| crystal | symmetry | system | method | result |
|---|---|---|---|---|
| 4H-SiC | - | complex formed by phosphorus incorporated on the silicon sublattice and a carbon self-interstitial, 4H phase, S = 1/2 center at the Si h site, net charge 0 e, local symmetry close to Cs | r²SCAN on HSE06 geometries | spin population summed over all C atoms 0.82 electrons; spin population summed over all P atoms 0.03 electrons; spin population summed over all Si atoms 0.15 electrons |
| cubic diamond (C) | - | magnesium at a substitutional site, spin-3/2 center with charge +1 and near-T<sub>d</sub> symmetry | DFT-HSE06 | spin population summed over all C atoms 2.81 electrons; spin population summed over all Mg atoms 0.19 electrons |
| α-quartz SiO<sub>2</sub> | P3<sub>2</sub>21 | complex formed by carbon incorporated on the oxygen sublattice and carbon incorporated on the oxygen sublattice, q = -1, S = 1/2, approximately C1 symmetry | PBEsol on HSE06 geometries | spin population summed over all C atoms 0.71 electrons; spin population summed over all O atoms 0.14 electrons; spin population summed over all Si atoms 0.15 electrons |